Compound & Space group & System & Method & Result \\
\hline
B2 CoTi & No. 221 & (110) slab, 10.5 Å thick film & PBE & mean nearest-neighbour distance 2.499 Å; distance between the top and bottom atomic planes of the slab 8.577 Å; shortest interatomic distance d$_{min}$ 2.379 Å \\
Fe & - & film with its surfaces parallel to the (110) planes, approximately 10 Å thick, with Ru on the outermost Fe sites & PBE & mean nearest-neighbour distance 2.450 Å; z$_{max}$ − z$_{min}$ of the atomic positions 8.363 Å; nearest-neighbor distance between a substituted site and the rest of the film 2.567 Å \\